With GGA-PBEsol, we obtain for the band of the O-H stretch of hydrogen-bonded OH bonded to Si (one mode per cell) at the reacting site after the step O-SiMe3* + MgCp2 → O-Mg(C5H5)* + Si(C5H5)Me3 (earlier: SiMe3(NMe2) binds at O-H and loses NMe2 as HNMe2) on (101) surface of α-cristobalite SiO2 with 4.9 Q³ silanols/nm² (A_cell = 1.6 nm²) (remark: such values missed their lab check in r2SCAN+rVV10; the product may have lower forms) a harmonic wavenumber of 3259 cm-1.

With r2SCAN+rVV10, we obtain for a loss peak (mostly the symmetric N-H stretch of hydrogen-bonded NH2 bonded to Hf and Si) in the infrared difference spectrum (after less before, reacting groups only, field normal to the surface, 20 cm-1 line width) of the step N-H* + N-HfCl3* → (N)2HfCl2* + HCl (earlier: HfCl4 binds at N-H and loses Cl as HCl) on β-Si3N4(0001) with 6.0 NH2/nm² and 6.0 NH/nm² (A_cell = 1.5 nm²) (remark: such values missed their lab check in r2SCAN+rVV10; the product may have lower forms) a harmonic wavenumber of 3378 cm-1.

With r2SCAN+rVV10, we obtain for the band of the bend of OH bonded to two Al (the 3rd highest in wavenumber of 3 such; one mode per cell) at the reacting site before the step O-H* + HfBr4 → O-HfBr3* + HBr on (0001)-oriented α-Al2O3 with a hydroxylated surface (15.3 bridging OH sites/nm²) (A_cell = 1.4 nm²) (remark: such values missed their lab check in r2SCAN+rVV10; less sure, as it couples to atoms that were held) a harmonic wavenumber of 763 cm-1 and a harmonic wavenumber with D in place of H of 607 cm-1.

Calculations on the band of the Hf-N stretch of N bonded to two C and Hf (mixed with the rock of CH3 bonded to N; 2 modes per cell) at the reacting site after the step N-H* + Hf(NMe2)4 → N-Hf(NMe2)3* + HNMe2 on AlN(10-10) surface with each top-layer Al capped by one NH2 and each top-layer N by one H (A_cell = 0.9 nm²) with GGA-PBEsol (remark: the product may have lower forms) yield a harmonic wavenumber (intensity-weighted mean) of 513 cm-1.

With GGA-PBEsol, we obtain for the band of the in-plane vibration of H bonded to three Ru (the higher in wavenumber of 2 such; one mode per cell) at the reacting site after the step RuCp2 → C10H9Ru* + H* (RuCp2 dissociates at a C-H bond of a ring) on Ru(0001) with 0.25 ML of O in hcp hollows, (2×2) (A_cell = 1.0 nm²) (remark: such values missed their lab check in r2SCAN+rVV10; the product may have lower forms) a harmonic wavenumber of 914 cm-1.

With r2SCAN+rVV10, we obtain for the band of the torsion of OH bonded to Ga (one mode per cell) at the reacting site before the step O-H* + TiCl4 → O-TiCl3* + HCl on amorphous InGaZnO4 with a surface OH density of 6.9 nm⁻² (A_cell = 1.2 nm²) (remark: such values missed their lab check in r2SCAN+rVV10; one small patch, and a learned potential made the glass) a harmonic wavenumber of 522 cm-1 and a harmonic wavenumber with D in place of H of 381 cm-1.

Calculations on the band of the N-C stretch of CH2 bonded to C and N (mixed with the C-C stretch of CH3 bonded to C; the lower in wavenumber of 2 such; one mode per cell) at the reacting site after the step Si-H* + Hf(NEtMe)4 → Si-Hf(NEtMe)3* + HNEtMe on 2×1-reconstructed (100) face of silicon with one hydrogen atom chemisorbed on every dimer atom (A_cell = 1.2 nm²) with rev-vdW-DF2 (remark: the product may have lower forms) yield a harmonic wavenumber of 853 cm-1.

Calculations on the band of the umbrella of CH3 bonded to N (mixed with the antisymmetric deformation of CH3 bonded to Si; 4 modes per cell) at the reacting site after the step SiMe2(NMe2)2 → SiMe2(NMe2)* + NMe2* on bare monoclinic HfO2(-111) (1.3 nm² cell) with rev-vdW-DF2 (remark: such values missed their lab check in r2SCAN+rVV10; the product may have lower forms) yield a harmonic wavenumber (intensity-weighted mean) of 1393 cm-1.